wurtzite ZnO in P63mc, C on O's site, charge -1, spin 1/2, about C1 symmetry, nucleus: Zn with 1 C at 1.95 Å and 3 O at 1.99 to 2.03 Å, 1.95 Å from the atom with the most spin by HSE06 (remark: the isotropic part lacks core polarization) => principal ⁶⁷Zn hyperfine value (smallest in size) 35.9 MHz, principal ⁶⁷Zn hyperfine value (middle in size) 37.1 MHz, principal ⁶⁷Zn hyperfine value (largest in size) 55.4 MHz
a-InGaZnO4 at a low density of 4.75 g/cm³, O atom (bonded to 1 In, 1 Ga and 1 Zn; 2.85 Å from the defect) at interstitial H (charge -1; as H on metal; nearest metals Zn at 1.6 Å, In at 2.1 Å, Zn at 2.1 Å, Ga at 3.0 Å and In at 3.2 Å) by LAK on r2SCAN geometries (remark: such values missed their lab check; a learned potential made the glass; usually not the lowest form at this charge) => quadrupole coupling C_Q of ¹⁷O 4.76 MHz
SiCl4 adsorbed on AlN(0001), with three F for every four top Al atoms, coverage 1.00 per nm², reacted: split into SiCl3 (on F) and Cl (on Al), 1 Si-Cl bond opened by r2SCAN+rVV10 (remark: not checked against measurements; the slab has an unscreened polarization field; other products may be lower) => reactive adsorption energy from the gas (negative if exothermic) -1.70 eV
GaP, Co_i center by r2SCAN with HSE06 band edges (remark: a lower state may be missing; less sure for a partly filled d or f shell) => transition level above valence band (+1/0) 1.39 eV, transition level below conduction band (+1/0) 0.87 eV, transition level above valence band (0/-1) 1.68 eV, transition level below conduction band (0/-1) 0.58 eV
oxygen-doped wurtzite GaN (6.25% of the anion sites) with 2.08% compensating cation vacancies, stress-free, Ga47N45O3 cell, single domain by r2SCAN+rVV10 => clamped-ion piezoelectric constant e33 -0.85 C/m², internal-strain part of the piezoelectric constant e33 1.61 C/m², clamped-ion elastic constant C33 451 GPa
monoclinic ZrO2, Va_O-Va_Zr, charge -3, spin 1/2, on the O site with 3 Zr at a mean 2.09 Å, about C1 symmetry, nucleus: Zr with 6 O at 2.05 to 2.27 Å, 3.43 Å from the atom with the most spin by PBEsol on HSE06 geometries (remark: not checked against measurements) => quadrupole coupling eQVzz/h of ⁹¹Zr -49.1 MHz
Si(001)-(2×1)-H surface, reaction H(g) + H* → H2(g) (abstraction by a radical) at a surface Ge atom next to Ge, 2.36 nm² cell by rev-vdW-DF2//r2SCAN+rVV10 (remark: not checked against measurements) => reaction energy (from the separated reactants to the separated products) -1.62 eV, reaction energy (from the separated reactants to the adsorbed products, before desorption) -1.66 eV, desorption energy of the gaseous product 0.04 eV
the gas-phase reaction MoCp2Cl2 → MoCp2Cl + Cl by r2SCAN+rVV10//PBE0-D3(BJ) (remark: not checked against measurements) => reaction enthalpy at 298 K 292.4 kJ/mol
*CH2CHCHCO → *CHCHCHCO + *H over Rh(211) by harmonic transition-state theory on RPBE//rev-vdW-DF2 => log10 of the forward rate constant in s⁻¹ (200 °C) 5.8, log10 of the forward rate constant in s⁻¹ (300 °C) 7.0, log10 of the forward rate constant in s⁻¹ (400 °C) 7.9, log10 of the backward rate constant in s⁻¹ (300 °C, per site at unit coverages) 7.1, log10 of the reaction probability per collision from the gas (300 °C) 0.0
bixbyite In2O3 in Ia-3, C_O-Zn_In, charge +3, C1 symmetry, local vibrational mode: the 2nd highest of 3 by r²SCAN (remark: its lab check passed, but had no case like this) => harmonic wavenumber 1295 cm-1, harmonic wavenumber (¹³C in place of ¹²C at the defect's C) 1266 cm-1, harmonic wavenumber (¹⁸O in place of ¹⁶O at an O 1.29 Å from the defect's C) 1271 cm-1
amorphous indium-gallium oxide (2:1 In:Ga), O atom (bonded to 1 In and 2 Ga at 1.81 to 2.19 Å), defect-free, quenched sample 1 by r2SCAN with semicore states (remark: such values missed their lab check; a learned potential made the glass; the sign means little, as η is near 1) => quadrupole coupling C_Q of ¹⁷O -3.85 MHz
boron-doped SiGe (F-43m) with a dopant concentration of 3.7×10²⁰ atoms/cm³ (1.56% of the germanium replaced), ordered alloy, periodic array of neutral dopants, at the undoped r2SCAN lattice, no spin-orbit coupling by TASK on r2SCAN geometries (remark: the same calculation in HSE06 missed its lab check) => optical effective mass of the holes 0.275 m_e, unscreened plasma energy 1.36 eV
Mg at the Σ13 (320)[001] symmetric tilt grain boundary in fcc Cu, one solute atom per 0.69 nm² by r²SCAN (remark: not checked against measurements) => free-surface segregation energy from a substitutional site in bulk Cu (negative if bound) (solute at its most stable site on either fracture surface) -0.92 eV
Si, Ir_i center, net spin 1 μB at charge 0 and 0 μB at charge -1 by HISS => mass-weighted displacement ΔQ between the charge states (0/-1) 3.87 amu^½ Å, largest displacement of an atom between the charge states (0/-1) 0.25 Å
*MoOF4 → *MoF4 + *O over Mo(110) by harmonic transition-state theory on RPBE//rev-vdW-DF2 (remark: the barrier may be too low, as DFT didn't follow the whole path; it probably has a faster way to split) => log10 of the forward rate constant in s⁻¹ (200 °C) 11.7, log10 of the forward rate constant in s⁻¹ (300 °C) 11.9, log10 of the forward rate constant in s⁻¹ (400 °C) 12.0, log10 of the backward rate constant in s⁻¹ (300 °C, per site at unit coverages) 3.3, log10 of the reaction probability per collision from the gas (300 °C) 0.0
CO⁺ + ZrF4 + 2e⁻ fragmentation channel of gas-phase ZrF4(CO) under electron impact by ωB97M-V//ωB97X-D3(BJ) (remark: not checked against measurements) => thermochemical threshold energy at 0 K 14.49 eV